| crystal | symmetry | functional | states at the Fermi level [per eV per atom] |
|---|---|---|---|
| PtPd4Sr | #65 | r2SCAN | 0.84 |